First-principles data

| Formula | Space group | System | Functional | Remark | Valence band maximum below the vacuum level [eV] |
|---|---|---|---|---|---|
| potassium manganese chloride(010) slab | P21/m | 7.8 Å thick film | GGA-PBEsol | not the ground state | 5.51 |
| ScNbO4 | C2/c | (110) surface, 9.0 Å film | TASK | - | 6.08 |
| CaSn2S3(110) slab | I4/mmm | 11.4 Å thick film | GGA-PBEsol | - | 4.24 |
| Cs2TiBr5I(100) slab | I4mm | 15.3 Å thick film | LDA | - | 6.27 |
| Rb2Co2NiS4 | Fmmm | (110) surface, 7.3 Å film | r²SCAN | - | 3.52 |
| InSbTe2(10-10) slab | R-3m | 6.4 Å thick film | GGA-PBEsol | - | 4.67 |
| CdHg2STe2(010) slab | Cmc21 | 7.7 Å thick film | r²SCAN | - | 5.45 |
| Mg6SSe5(010) slab | C2/m | 17.2 Å thick film | HSEsol | - | 5.54 |
| Ca2LuSbO6(11-20) slab | R-3 | 8.6 Å thick film | GGA-PBEsol | - | 5.78 |
| Zr3TiS8 | R-3m | nanosheet, 2 layers thick | HSE12s | - | 7.00 |
| Cd3S2Se(10-10) slab | P63mc | 10.9 Å thick film | HSE12s | - | 6.36 |
| SrYAuSe3 | P21/m | (010) surface, 8.2 Å film | r²SCAN | - | 5.87 |
| zircon-type thulium vanadate(100) slab | - | 3.5 Å thick film | HSE | - | 8.12 |
| Cd2Zn3S2Se3(100) slab | Imm2 | 6.0 Å thick film | BEEF-vdW | - | 5.83 |
| In2AlAs3(10-10) slab | P63mc | 10.9 Å thick film | HSE | - | 5.31 |
| CuHgO2(010) slab | C2/m | 4.5 Å thick film | r²SCAN | - | 5.17 |